{"compound": "WSTe", "space_group": "P-6m2", "system": "30% unlike-species pairs, P3m1 ordering", "method": "HSE06", "remark": "doubtful: it includes the strain energy of another functional's geometry", "energy relative to the P-3m1 order with 10% unlike pairs [meV/atom]": 11.03}